Relaxed structures from a DFT study of Ru on Zn's site in MgZnO2 (Pmc21)

They can include metastable forms and reference structures, such as a clean host or a free molecule. Learned potentials proposed many of the starting structures, and made any amorphous part.

A periodic cell (Mg16O32RuZn15, charge +4, net moment 2 μB), relaxed in HSE06 with forces of up to 0.33 eV/Å left:
64
Lattice="-6.5291 5.614 5.1527 -6.5291 5.614 -5.1527 -6.5291 -5.614 5.1527" pbc="T T T"
Mg -6.521 4.479 -2.649
Mg -9.768 4.673 -2.561
O -4.899 3.742 -1.954
O -8.161 3.753 -1.985
O -9.793 6.522 -1.948
Mg -6.512 0.951 -0.017
Mg -3.285 0.951 -0.017
Zn -4.899 3.716 0.034
Zn -8.137 3.751 -0.02
Zn -11.428 3.897 0.006
Mg -13.055 6.595 0.019
Mg -9.8 6.594 0.019
Zn -11.428 9.328 -0.032
Mg -13.125 0.915 0.055
Mg -9.731 0.915 0.057
O -4.898 1.843 0.608
O -8.145 1.869 0.584
O -13.075 4.688 0.579
O -9.781 4.688 0.579
O -6.523 4.703 0.623
O -11.428 7.48 0.614
O -13.056 10.292 0.586
O -11.429 1.833 0.945
Mg -9.805 -1.135 2.503
Zn -14.949 1.998 2.482
Zn -7.905 1.998 2.482
Mg -13.178 4.732 2.51
Mg -9.678 4.73 2.51
Mg -6.559 -0.941 2.591
Zn -4.898 1.856 2.579
Mg -6.5 4.67 2.603
Zn -14.685 7.493 2.596
Zn -11.427 7.464 2.585
Ru -11.421 1.852 2.853
O -12.95 0.966 3.035
O -9.901 0.963 3.035
O -11.429 3.623 2.974
O -8.165 -1.862 3.168
O -4.899 -1.858 3.167
O -6.532 0.909 3.204
O -4.898 3.73 3.158
O -14.697 3.759 3.171
O -8.158 3.759 3.171
O -13.063 6.528 3.175
O -9.792 6.527 3.175
O -16.344 6.557 3.216
O -11.43 1.888 4.917
Zn -8.19 -1.863 5.132
Mg -13.125 0.911 5.217
Mg -9.732 0.913 5.215
Zn -14.698 3.734 5.154
Zn -8.158 3.733 5.154
Zn -11.428 3.827 5.345
O -8.181 -3.745 5.737
O -16.329 4.678 5.738
O -9.804 -0.911 5.775
O -14.678 1.867 5.758
O -8.178 1.866 5.757
O -13.06 4.677 5.753
O -9.795 4.676 5.753
Zn -14.7 1.879 7.749
Mg -9.826 -0.943 7.755
Zn -11.427 1.886 8.092
O -13.04 0.943 8.368

A periodic cell (Mg16O32RuZn15, charge -2, net moment 2 μB), relaxed in HSE06 with forces of up to 0.11 eV/Å left:
64
Lattice="-6.5291 5.614 5.1527 -6.5291 5.614 -5.1527 -6.5291 -5.614 5.1527" pbc="T T T"
Mg -6.47 4.658 -2.599
O -4.933 3.547 -2.07
O -8.159 3.802 -2.027
O -9.855 6.582 -2.008
Mg -6.477 0.971 -0.054
Mg -3.248 0.968 -0.063
Zn -4.805 3.826 -0.081
Zn -8.087 3.811 -0.032
Zn -11.399 3.861 0.031
Mg -9.723 6.605 -0.041
Zn -11.446 9.318 0.003
Mg -13.026 0.968 0.105
Mg -9.748 0.953 0.087
O -8.073 1.925 0.429
O -4.861 1.891 0.54
O -11.398 1.988 0.531
O -13.089 4.744 0.55
O -11.421 7.415 0.522
O -6.453 4.748 0.576
O -9.729 4.75 0.572
O -13.055 10.283 0.578
Mg -9.901 -0.974 2.513
Ru -10.981 1.442 2.5
Zn -14.736 1.893 2.526
Zn -8.413 1.863 2.48
Zn -4.974 1.896 2.522
Mg -13.074 4.643 2.525
Mg -9.764 4.616 2.548
Zn -11.418 7.335 2.513
Mg -6.573 -0.889 2.573
Mg -3.263 -0.904 2.55
Mg -6.502 4.718 2.551
Zn -14.686 7.522 2.64
Mg -16.314 4.634 2.758
O -13.187 0.911 3.047
O -8.211 -1.831 3.133
O -6.641 0.993 3.123
O -8.098 3.791 3.133
O -13.09 6.502 3.134
O -9.729 6.516 3.122
O -4.915 -1.74 3.198
O -14.658 3.737 3.19
O -4.93 3.75 3.178
O -11.437 3.947 3.168
O -16.334 6.554 3.213
O -10.75 0.277 3.939
Mg -12.845 0.974 4.984
Zn -8.184 -1.85 5.131
Mg -6.578 0.993 5.091
Zn -8.17 3.742 5.1
Zn -11.4 3.766 5.083
Zn -14.589 3.705 5.162
Mg -9.857 0.928 5.49
O -16.283 4.597 5.635
O -8.166 -3.733 5.688
O -14.572 1.821 5.71
O -9.763 4.733 5.74
O -8.181 1.878 5.776
O -13.032 4.74 5.769
O -11.441 2.002 5.932
O -9.724 -0.997 5.974
Zn -14.637 1.873 7.699
Zn -11.452 1.963 7.881
O -13.046 0.946 8.421

A periodic cell (Mg16O32RuZn15, charge +2, net moment 2 μB), relaxed in HSE06 with forces of up to 0.30 eV/Å left:
64
Lattice="-6.5291 5.614 5.1527 -6.5291 5.614 -5.1527 -6.5291 -5.614 5.1527" pbc="T T T"
Mg -6.511 4.588 -2.606
Mg -9.783 4.673 -2.552
O -4.909 3.72 -1.958
O -8.157 3.771 -1.977
O -9.771 6.538 -1.958
Mg -6.528 0.956 0.002
Mg -3.26 0.963 0.006
Zn -4.905 3.724 0.03
Zn -8.151 3.75 0.006
Mg -13.045 6.588 0.008
Mg -9.783 6.589 0.013
Zn -11.441 9.325 -0.016
Mg -13.047 0.944 0.125
Mg -9.771 0.929 0.09
Zn -11.427 3.787 0.074
O -4.897 1.843 0.6
O -8.155 1.867 0.599
O -13.085 4.7 0.562
O -9.786 4.705 0.592
O -6.525 4.71 0.628
O -11.417 7.465 0.612
O -13.065 10.282 0.596
O -11.388 1.883 0.852
Mg -9.8 -1.135 2.511
Zn -14.752 1.913 2.549
Zn -8.067 1.891 2.542
Mg -13.184 4.733 2.509
Mg -9.774 4.721 2.539
Mg -6.545 -0.956 2.613
Zn -4.888 1.856 2.576
Mg -16.359 4.647 2.621
Mg -6.55 4.648 2.609
Zn -14.7 7.51 2.592
Zn -11.442 7.458 2.594
Ru -11.306 1.932 2.908
O -9.808 0.76 3.087
O -12.975 0.936 3.081
O -11.53 3.822 3.058
O -8.154 -1.898 3.169
O -4.894 -1.87 3.192
O -6.532 0.914 3.193
O -14.707 3.749 3.176
O -8.221 3.729 3.169
O -4.928 3.73 3.166
O -16.341 6.543 3.227
O -13.089 6.544 3.187
O -9.788 6.539 3.189
O -11.373 1.896 4.996
Zn -8.186 -1.887 5.145
Mg -13.083 0.916 5.12
Mg -9.709 0.869 5.147
Zn -14.679 3.725 5.155
Zn -8.177 3.735 5.164
Zn -11.438 3.858 5.217
O -16.328 4.655 5.723
O -8.157 -3.755 5.752
O -9.802 -0.938 5.798
O -14.649 1.846 5.754
O -8.171 1.852 5.751
O -13.066 4.693 5.784
O -9.802 4.696 5.769
Zn -14.672 1.844 7.746
Zn -11.427 1.873 8.061
O -13.03 0.914 8.405

A periodic cell (Mg16O32RuZn15, charge +2), relaxed in HSE06 with forces of up to 0.35 eV/Å left:
64
Lattice="-6.5291 5.614 5.1527 -6.5291 5.614 -5.1527 -6.5291 -5.614 5.1527" pbc="T T T"
Mg -6.526 4.568 -2.622
Mg -9.784 4.663 -2.55
O -8.157 3.752 -1.982
O -4.897 3.755 -1.965
O -9.786 6.531 -1.958
Mg -6.521 0.951 -0.003
Mg -3.273 0.95 -0.002
Zn -8.149 3.744 -0.003
Zn -4.897 3.735 0.03
Mg -13.05 6.581 0.015
Mg -9.803 6.579 0.015
Zn -11.425 9.338 -0.012
Mg -13.064 0.944 0.088
Mg -9.786 0.942 0.087
Zn -11.427 3.753 0.076
O -8.151 1.863 0.586
O -4.897 1.853 0.599
O -13.067 4.694 0.585
O -9.785 4.692 0.585
O -6.529 4.695 0.631
O -11.426 7.477 0.611
O -13.059 10.289 0.589
O -11.424 1.858 0.798
Mg -9.793 -1.057 2.528
Zn -14.805 1.924 2.526
Zn -8.043 1.925 2.525
Mg -13.116 4.699 2.53
Mg -9.742 4.693 2.532
Mg -6.537 -0.952 2.603
Zn -4.896 1.863 2.578
Mg -16.33 4.656 2.609
Mg -6.522 4.656 2.609
Zn -14.686 7.486 2.598
Zn -11.425 7.48 2.589
Ru -11.427 1.844 2.91
O -13.03 0.922 3.103
O -9.819 0.909 3.103
O -11.432 3.703 3.084
O -8.162 -1.867 3.17
O -4.896 -1.872 3.188
O -6.536 0.917 3.195
O -14.676 3.747 3.173
O -8.175 3.747 3.174
O -4.897 3.739 3.166
O -16.336 6.542 3.221
O -13.057 6.525 3.181
O -9.797 6.521 3.182
Zn -8.173 -1.871 5.149
O -11.423 1.867 5.062
Mg -13.117 0.909 5.163
Mg -9.732 0.908 5.165
Zn -14.681 3.733 5.163
Zn -8.167 3.735 5.162
Zn -11.426 3.815 5.237
O -8.173 -3.751 5.738
O -16.318 4.672 5.741
O -9.793 -0.92 5.783
O -14.684 1.855 5.761
O -8.168 1.857 5.761
O -13.055 4.69 5.773
O -9.795 4.688 5.773
Zn -14.697 1.867 7.75
Zn -11.425 1.871 8.045
O -13.043 0.928 8.373

A periodic cell (Mg16O32RuZn15, charge +3, net moment 3 μB), relaxed in HSE06 with forces of up to 0.17 eV/Å left:
64
Lattice="-6.5291 5.614 5.1527 -6.5291 5.614 -5.1527 -6.5291 -5.614 5.1527" pbc="T T T"
Mg -6.52 4.557 -2.619
Mg -9.786 4.674 -2.571
O -4.907 3.745 -1.959
O -8.164 3.777 -1.985
O -9.782 6.529 -1.956
Mg -6.516 0.959 -0.008
Mg -3.271 0.964 -0.006
Zn -4.903 3.724 0.029
Zn -8.148 3.757 -0.008
Zn -11.434 3.868 0.038
Mg -13.044 6.597 0.01
Mg -9.788 6.593 0.016
Zn -11.441 9.329 -0.025
Mg -13.084 0.931 0.085
Mg -9.726 0.908 0.074
O -4.896 1.849 0.602
O -8.142 1.876 0.587
O -13.089 4.699 0.565
O -9.789 4.698 0.595
O -6.525 4.726 0.609
O -11.418 7.475 0.61
O -13.064 10.298 0.599
O -11.37 1.856 0.938
Mg -9.793 -1.143 2.505
Zn -8.002 1.929 2.518
Zn -14.845 1.964 2.52
Mg -13.205 4.742 2.507
Mg -9.763 4.72 2.538
Mg -6.55 -0.953 2.596
Zn -4.894 1.862 2.577
Mg -6.544 4.658 2.593
Zn -14.694 7.513 2.591
Zn -11.441 7.473 2.587
Ru -11.348 1.874 2.87
O -9.793 0.802 3.049
O -12.989 1.011 3.048
O -11.551 3.746 3.021
O -8.152 -1.895 3.164
O -4.897 -1.866 3.19
O -6.528 0.907 3.196
O -8.21 3.742 3.164
O -4.932 3.737 3.159
O -14.727 3.768 3.172
O -13.082 6.546 3.179
O -9.797 6.535 3.181
O -16.342 6.554 3.229
O -11.36 1.881 4.891
Zn -8.192 -1.881 5.133
Mg -13.093 0.929 5.148
Mg -9.681 0.868 5.14
Zn -14.691 3.728 5.148
Zn -8.167 3.738 5.154
Zn -11.442 3.862 5.215
O -8.163 -3.753 5.743
O -14.652 1.853 5.749
O -16.329 4.658 5.727
O -9.81 4.685 5.746
O -9.802 -0.926 5.784
O -8.169 1.863 5.752
O -13.063 4.684 5.763
Zn -14.687 1.85 7.741
Mg -9.846 -0.949 7.761
Zn -11.423 1.879 8.081
O -13.029 0.926 8.389

A periodic cell (Mg16O32RuZn15, charge +3, net moment 1 μB), relaxed in HSE06:
64
Lattice="-6.5291 5.614 5.1527 -6.5291 5.614 -5.1527 -6.5291 -5.614 5.1527" pbc="T T T"
Mg -6.533 4.538 -2.638
Mg -9.785 4.666 -2.56
O -8.163 3.755 -1.989
O -4.905 3.762 -1.964
O -9.786 6.527 -1.957
Mg -6.52 0.947 -0.017
Mg -3.281 0.953 -0.015
Zn -4.904 3.726 0.03
Zn -8.151 3.753 -0.016
Mg -13.048 6.585 0.015
Mg -9.805 6.588 0.015
Zn -11.433 9.338 -0.029
Mg -13.086 0.94 0.08
Mg -9.771 0.94 0.062
Zn -11.427 3.793 0.063
O -4.903 1.849 0.598
O -8.151 1.867 0.577
O -13.071 4.691 0.575
O -9.786 4.695 0.58
O -6.531 4.704 0.62
O -11.427 7.485 0.609
O -13.061 10.296 0.585
O -11.432 1.852 0.874
Mg -9.798 -1.112 2.504
Zn -14.883 1.971 2.494
Zn -7.931 1.989 2.485
Mg -13.139 4.705 2.514
Mg -9.725 4.708 2.519
Mg -6.541 -0.949 2.594
Zn -4.89 1.863 2.573
Mg -16.342 4.668 2.602
Mg -6.513 4.676 2.602
Zn -14.679 7.49 2.593
Zn -11.43 7.479 2.583
Ru -11.396 1.819 2.895
O -9.854 0.951 3.046
O -11.437 3.656 3.036
O -13.002 0.969 3.055
O -8.163 -1.86 3.163
O -4.898 -1.864 3.19
O -6.528 0.913 3.196
O -4.9 3.739 3.154
O -14.689 3.758 3.171
O -8.169 3.761 3.169
O -13.056 6.521 3.171
O -9.8 6.524 3.172
O -16.344 6.557 3.207
O -11.428 1.862 4.967
Zn -8.179 -1.865 5.136
Mg -13.134 0.91 5.17
Mg -9.729 0.912 5.212
Zn -14.691 3.739 5.156
Zn -8.166 3.741 5.157
Zn -11.427 3.824 5.246
O -8.181 -3.746 5.729
O -16.329 4.686 5.733
O -9.802 -0.915 5.771
O -14.684 1.865 5.756
O -8.169 1.866 5.752
O -13.053 4.681 5.76
O -9.802 4.685 5.758
Zn -14.7 1.872 7.748
Zn -11.433 1.885 8.071
O -13.046 0.941 8.375

A periodic cell (Mg16O32RuZn15, charge +4, net moment 2 μB), relaxed in DD-RSH-CAM with forces of up to 0.37 eV/Å left:
64
Lattice="-6.5291 5.614 5.1527 -6.5291 5.614 -5.1527 -6.5291 -5.614 5.1527" pbc="T T T"
Mg -6.52 4.465 -2.653
Mg -9.769 4.68 -2.564
O -4.898 3.74 -1.96
O -8.162 3.759 -1.99
O -9.792 6.524 -1.946
Mg -6.508 0.945 -0.018
Mg -3.289 0.945 -0.018
Zn -4.899 3.716 0.037
Zn -8.134 3.751 -0.023
Zn -11.427 3.93 0.007
Mg -13.06 6.596 0.017
Mg -9.794 6.596 0.016
Zn -11.427 9.323 -0.035
Mg -13.142 0.895 0.068
Mg -9.712 0.895 0.067
O -4.899 1.838 0.604
O -8.139 1.865 0.582
O -13.081 4.697 0.585
O -9.773 4.698 0.584
O -6.521 4.713 0.623
O -11.427 7.468 0.606
O -13.057 10.282 0.594
O -11.426 1.815 0.969
Mg -9.806 -1.147 2.501
Zn -14.957 2.007 2.477
Zn -7.899 2.007 2.478
Mg -13.198 4.742 2.504
Mg -9.656 4.744 2.503
Mg -6.557 -0.933 2.589
Zn -4.899 1.855 2.581
Mg -6.494 4.684 2.602
Zn -14.692 7.491 2.6
Zn -11.427 7.457 2.581
Ru -11.435 1.853 2.847
O -12.927 0.968 3.028
O -9.932 0.972 3.029
O -11.426 3.602 2.956
O -8.164 -1.853 3.163
O -4.898 -1.851 3.176
O -6.535 0.911 3.207
O -4.899 3.739 3.152
O -14.706 3.769 3.167
O -8.149 3.769 3.167
O -13.065 6.524 3.178
O -9.789 6.525 3.178
O -16.345 6.555 3.241
O -11.426 1.882 4.884
Zn -8.191 -1.863 5.13
Mg -13.118 0.911 5.204
Mg -9.736 0.91 5.205
Zn -14.691 3.73 5.155
Zn -8.164 3.73 5.156
Zn -11.428 3.815 5.336
O -8.187 -3.749 5.734
O -16.326 4.669 5.748
O -9.805 -0.901 5.775
O -14.667 1.857 5.754
O -8.187 1.857 5.754
O -13.055 4.678 5.756
O -9.8 4.678 5.756
Mg -9.832 -0.931 7.754
Zn -14.691 1.879 7.753
Zn -11.427 1.889 8.133
O -13.039 0.942 8.394

A periodic cell (Mg16O32RuZn15, charge +3, net moment 1 μB), relaxed in DD-RSH-CAM with forces of up to 0.19 eV/Å left:
64
Lattice="-6.5291 5.614 5.1527 -6.5291 5.614 -5.1527 -6.5291 -5.614 5.1527" pbc="T T T"
Mg -6.516 4.533 -2.642
Mg -9.775 4.677 -2.551
O -4.898 3.748 -1.969
O -8.153 3.764 -1.993
O -9.787 6.531 -1.956
Mg -6.517 0.946 -0.013
Mg -3.28 0.946 -0.013
Zn -8.139 3.745 -0.018
Zn -4.899 3.727 0.028
Zn -11.428 3.814 0.049
Mg -13.055 6.584 0.009
Mg -9.8 6.584 0.009
Zn -11.428 9.331 -0.029
Mg -13.094 0.924 0.093
Mg -9.761 0.924 0.093
O -4.898 1.843 0.593
O -8.145 1.862 0.582
O -13.075 4.694 0.578
O -9.781 4.694 0.578
O -6.525 4.712 0.621
O -11.428 7.468 0.6
O -13.06 10.284 0.588
O -11.428 1.842 0.869
Mg -9.81 -1.081 2.51
Zn -14.87 1.962 2.501
Zn -7.986 1.962 2.501
Mg -13.18 4.739 2.502
Mg -9.675 4.739 2.502
Mg -6.552 -0.937 2.601
Zn -4.899 1.862 2.574
Mg -16.349 4.679 2.601
Mg -6.506 4.679 2.601
Zn -14.694 7.493 2.593
Zn -11.427 7.472 2.579
Ru -11.428 1.906 2.879
O -11.427 3.653 2.961
O -12.951 0.939 3.054
O -9.903 0.939 3.054
O -4.899 -1.861 3.177
O -8.173 -1.85 3.159
O -6.539 0.917 3.197
O -4.898 3.744 3.151
O -14.693 3.761 3.164
O -8.162 3.761 3.164
O -16.336 6.55 3.244
O -13.063 6.527 3.177
O -9.791 6.526 3.177
O -11.428 1.885 4.94
Zn -8.188 -1.868 5.134
Mg -13.121 0.906 5.148
Mg -9.734 0.906 5.148
Zn -14.692 3.732 5.157
Zn -8.163 3.732 5.157
Zn -11.428 3.806 5.337
O -8.181 -3.752 5.734
O -14.672 1.85 5.746
O -8.183 1.85 5.746
O -16.324 4.67 5.741
O -9.801 -0.902 5.774
O -13.055 4.682 5.766
O -9.8 4.682 5.766
Zn -14.691 1.88 7.746
Zn -11.427 1.873 8.12
O -13.048 0.936 8.396

A periodic cell (Mg16O32RuZn15, charge +2), relaxed in DD-RSH-CAM with forces of up to 0.45 eV/Å left:
64
Lattice="-6.5291 5.614 5.1527 -6.5291 5.614 -5.1527 -6.5291 -5.614 5.1527" pbc="T T T"
Mg -6.527 4.564 -2.619
Mg -9.786 4.669 -2.551
O -8.159 3.754 -1.986
O -4.896 3.753 -1.973
O -9.788 6.53 -1.954
Mg -6.519 0.942 -0.001
Mg -3.274 0.943 0
Zn -8.149 3.745 -0.003
Zn -4.897 3.734 0.027
Mg -13.052 6.571 0.015
Mg -9.799 6.571 0.015
Zn -11.425 9.337 -0.014
Mg -13.074 0.93 0.097
Mg -9.775 0.929 0.095
Zn -11.425 3.76 0.09
O -4.897 1.848 0.595
O -8.145 1.86 0.585
O -13.07 4.695 0.597
O -9.78 4.695 0.597
O -6.526 4.703 0.629
O -11.425 7.468 0.602
O -13.061 10.282 0.601
O -11.424 1.846 0.787
Mg -9.795 -1.046 2.535
Zn -14.812 1.929 2.526
Zn -8.04 1.928 2.526
Mg -13.119 4.702 2.535
Mg -9.73 4.705 2.534
Mg -6.536 -0.945 2.603
Zn -4.896 1.864 2.578
Mg -16.333 4.667 2.605
Mg -6.519 4.668 2.605
Zn -14.687 7.481 2.597
Zn -11.426 7.472 2.585
Ru -11.436 1.856 2.897
O -13.027 0.92 3.096
O -9.832 0.926 3.097
O -11.423 3.7 3.07
O -8.164 -1.859 3.167
O -4.896 -1.864 3.199
O -6.534 0.917 3.199
O -4.897 3.747 3.159
O -14.684 3.754 3.17
O -8.168 3.754 3.169
O -16.333 6.541 3.238
O -13.058 6.521 3.187
O -9.793 6.523 3.187
O -11.423 1.858 5.02
Mg -13.112 0.908 5.149
Mg -9.736 0.906 5.15
Zn -8.173 -1.869 5.151
Zn -14.68 3.734 5.163
Zn -8.17 3.735 5.163
Zn -11.426 3.807 5.214
O -8.177 -3.755 5.738
O -9.796 -0.913 5.782
O -14.677 1.849 5.753
O -8.173 1.849 5.753
O -16.319 4.668 5.754
O -13.048 4.686 5.776
O -9.803 4.685 5.775
Zn -14.692 1.869 7.749
Zn -11.425 1.873 8.095
O -13.046 0.927 8.391

A periodic cell (Mg16O32RuZn15, charge +1, net moment 1 μB), relaxed in DD-RSH-CAM with forces of up to 0.15 eV/Å left:
64
Lattice="-6.5291 5.614 5.1527 -6.5291 5.614 -5.1527 -6.5291 -5.614 5.1527" pbc="T T T"
Mg -6.525 4.575 -2.611
Mg -9.788 4.669 -2.549
O -8.168 3.745 -1.984
O -4.897 3.729 -1.977
O -9.789 6.533 -1.96
Mg -6.538 0.954 0.007
Mg -3.255 0.954 0.006
Zn -8.153 3.736 0.004
Zn -4.897 3.732 0.016
Mg -13.054 6.574 0.005
Mg -9.797 6.575 0.005
Zn -11.426 9.331 -0.007
Mg -13.041 0.944 0.075
Mg -9.809 0.943 0.075
Zn -11.426 3.748 0.063
O -4.896 1.843 0.587
O -8.171 1.854 0.592
O -13.068 4.701 0.586
O -9.784 4.701 0.586
O -6.528 4.684 0.637
O -11.426 7.46 0.604
O -13.059 10.286 0.587
O -11.425 1.876 0.823
Mg -9.796 -1.041 2.541
Mg -13.106 4.723 2.541
Mg -9.748 4.723 2.541
Mg -6.535 -0.946 2.604
Zn -14.723 1.872 2.562
Zn -8.127 1.87 2.562
Zn -4.896 1.858 2.572
Mg -16.329 4.652 2.607
Mg -6.524 4.651 2.607
Zn -14.709 7.483 2.587
Zn -11.426 7.46 2.595
Ru -11.423 1.915 2.918
O -13.066 0.826 3.149
O -9.781 0.821 3.149
O -11.428 3.906 3.13
O -8.154 -1.872 3.169
O -4.896 -1.884 3.175
O -6.532 0.918 3.193
O -14.674 3.745 3.162
O -8.179 3.744 3.162
O -4.897 3.738 3.165
O -16.358 6.539 3.21
O -13.082 6.549 3.192
O -9.769 6.549 3.192
Mg -13.102 0.893 5.137
Mg -9.748 0.892 5.137
Zn -8.17 -1.879 5.156
O -11.425 1.882 5.238
Zn -14.672 3.735 5.155
Zn -8.179 3.735 5.155
Zn -11.426 3.856 5.17
O -8.15 -3.761 5.745
O -14.676 1.846 5.743
O -8.174 1.846 5.744
O -16.322 4.672 5.739
O -9.795 -0.931 5.79
O -13.065 4.706 5.787
O -9.787 4.706 5.787
Zn -14.671 1.867 7.74
Zn -11.425 1.872 7.831
O -13.021 0.925 8.363

A periodic cell (Mg16O32RuZn15, net moment 4 μB), relaxed in DD-RSH-CAM with forces of up to 0.15 eV/Å left:
64
Lattice="-6.5291 5.614 5.1527 -6.5291 5.614 -5.1527 -6.5291 -5.614 5.1527" pbc="T T T"
Mg -6.555 4.633 -2.583
Mg -9.791 4.678 -2.573
O -8.186 3.742 -1.981
O -4.902 3.759 -1.997
O -9.817 6.538 -1.966
Mg -9.785 0.943 -0.043
Mg -6.532 0.954 -0.003
Mg -3.26 0.958 -0.001
Zn -8.174 3.745 0.007
Zn -4.903 3.744 -0.005
Zn -11.425 3.763 -0.039
Mg -9.799 6.577 -0.004
Zn -11.435 9.358 0.003
O -11.414 1.869 0.439
O -8.168 1.853 0.584
O -4.898 1.855 0.576
O -13.061 4.705 0.592
O -9.802 4.712 0.603
O -6.535 4.674 0.623
O -11.428 7.474 0.592
O -13.069 10.303 0.599
Mg -9.773 -1.005 2.56
Mg -6.537 -0.939 2.58
Zn -14.712 1.861 2.573
Zn -8.127 1.861 2.57
Zn -4.897 1.87 2.566
Mg -13.098 4.716 2.559
Mg -9.781 4.714 2.57
Mg -6.53 4.652 2.584
Zn -14.697 7.491 2.574
Zn -11.429 7.483 2.582
Ru -11.376 1.9 2.664
O -4.899 -1.85 3.119
O -16.321 6.517 3.14
O -8.142 -1.877 3.164
O -13.192 0.829 3.239
O -9.663 0.804 3.241
O -6.511 0.922 3.186
O -8.179 3.75 3.154
O -4.902 3.749 3.167
O -14.69 3.755 3.158
O -11.45 3.937 3.2
O -13.072 6.562 3.186
O -9.785 6.558 3.187
Mg -6.526 -4.669 5.144
Mg -6.525 0.959 5.148
Zn -14.685 3.742 5.148
Zn -8.175 3.744 5.149
Zn -8.16 -1.878 5.15
Mg -13.083 0.926 5.177
Mg -9.764 0.921 5.202
Zn -11.431 3.784 5.199
O -8.155 -3.76 5.736
O -14.699 1.863 5.744
O -11.424 1.859 5.697
O -8.15 1.863 5.742
O -16.324 4.694 5.744
O -9.795 -0.945 5.774
O -13.075 4.71 5.771
O -9.787 4.711 5.768
Mg -9.801 -0.971 7.733
Zn -14.678 1.867 7.73
Zn -11.431 1.866 7.724
O -13.059 0.905 8.316

A periodic cell (Mg16O32RuZn15, charge -1, net moment 3 μB), relaxed in DD-RSH-CAM with forces of up to 0.10 eV/Å left:
64
Lattice="-6.5291 5.614 5.1527 -6.5291 5.614 -5.1527 -6.5291 -5.614 5.1527" pbc="T T T"
Mg -6.539 4.678 -2.57
O -4.905 3.721 -1.996
O -8.184 3.756 -1.996
O -9.852 6.555 -1.979
Mg -6.51 0.928 -0.026
Mg -3.28 0.932 -0.021
Mg -9.791 0.99 -0.002
Zn -4.904 3.743 -0.004
Zn -11.438 3.8 -0.03
Zn -8.155 3.768 -0.011
Mg -9.795 6.583 -0.02
Zn -11.438 9.369 0.016
O -11.479 1.902 0.376
O -8.108 1.866 0.517
O -4.899 1.851 0.567
O -13.087 4.724 0.583
O -9.791 4.726 0.576
O -6.518 4.699 0.616
O -11.438 7.474 0.576
O -13.065 10.308 0.609
Ru -10.945 1.854 2.481
Zn -8.203 1.906 2.525
Mg -9.779 -1.027 2.577
Mg -6.556 -0.923 2.58
Mg -3.267 -0.92 2.57
Zn -14.713 1.867 2.576
Zn -4.925 1.88 2.56
Mg -9.795 4.625 2.556
Mg -16.341 4.654 2.618
Mg -13.093 4.674 2.556
Mg -6.521 4.676 2.575
Zn -11.433 7.447 2.567
Zn -14.691 7.497 2.611
O -4.909 -1.812 3.131
O -8.144 -1.911 3.161
O -13.265 0.835 3.236
O -6.551 0.953 3.158
O -14.712 3.765 3.17
O -8.127 3.786 3.183
O -4.911 3.757 3.181
O -11.471 3.906 3.195
O -16.327 6.531 3.167
O -13.072 6.534 3.168
O -9.794 6.516 3.165
O -9.559 0.694 3.396
Zn -8.178 -1.874 5.149
Mg -13.063 0.962 5.128
Mg -6.555 0.973 5.125
Zn -11.442 3.735 5.145
Mg -6.568 -4.666 5.161
Zn -8.169 3.744 5.162
Zn -14.688 3.751 5.153
Mg -9.78 0.913 5.292
O -8.2 -3.757 5.724
O -14.704 1.874 5.746
O -9.806 -0.968 5.822
O -11.428 1.857 5.781
O -8.155 1.874 5.783
O -16.328 4.71 5.758
O -13.072 4.697 5.774
O -9.8 4.693 5.759
Zn -14.689 1.833 7.724
Zn -11.449 1.892 7.783
O -13.07 0.906 8.337

A periodic cell (Mg16O32RuZn15, charge -2, net moment 2 μB), relaxed in DD-RSH-CAM:
64
Lattice="-6.5291 5.614 5.1527 -6.5291 5.614 -5.1527 -6.5291 -5.614 5.1527" pbc="T T T"
Mg -6.491 4.663 -2.604
O -4.945 3.563 -2.085
O -8.171 3.8 -2.029
O -9.847 6.582 -2.002
Mg -6.475 0.97 -0.056
Mg -3.25 0.965 -0.055
Zn -4.809 3.848 -0.096
Zn -11.404 3.841 0.026
Zn -8.094 3.814 -0.036
Mg -9.731 6.591 -0.04
Zn -11.442 9.319 0.006
Mg -9.743 0.942 0.069
Mg -13.042 0.958 0.065
O -8.072 1.923 0.411
O -4.861 1.894 0.534
O -11.406 1.955 0.479
O -11.423 7.412 0.521
O -13.078 4.737 0.57
O -9.74 4.743 0.579
O -6.458 4.74 0.583
O -13.054 10.289 0.579
Ru -10.984 1.464 2.469
Zn -14.718 1.888 2.538
Zn -8.374 1.886 2.461
Zn -4.959 1.899 2.522
Mg -13.071 4.658 2.545
Zn -11.421 7.347 2.515
Mg -9.89 -0.983 2.55
Mg -6.571 -0.883 2.572
Mg -3.265 -0.895 2.554
Mg -9.771 4.634 2.557
Mg -6.501 4.714 2.552
Zn -14.688 7.517 2.635
Mg -16.312 4.634 2.731
O -8.197 -1.835 3.145
O -13.189 0.895 3.072
O -6.62 0.989 3.134
O -8.104 3.805 3.137
O -13.088 6.513 3.138
O -9.733 6.529 3.132
O -4.914 -1.744 3.189
O -14.661 3.744 3.191
O -4.923 3.756 3.18
O -11.437 3.987 3.2
O -16.329 6.543 3.204
O -10.722 0.281 3.924
Mg -12.842 0.959 4.991
Zn -8.171 -1.856 5.149
Mg -6.577 0.979 5.1
Zn -8.169 3.741 5.111
Zn -11.408 3.778 5.112
Zn -14.609 3.713 5.166
Mg -9.863 0.91 5.476
O -8.165 -3.742 5.694
O -14.588 1.825 5.704
O -16.295 4.601 5.673
O -8.187 1.868 5.769
O -13.047 4.745 5.776
O -9.762 4.735 5.751
O -11.436 1.992 5.923
O -9.723 -1.004 5.966
Zn -14.642 1.87 7.692
Zn -11.447 1.953 7.872
O -13.048 0.94 8.399
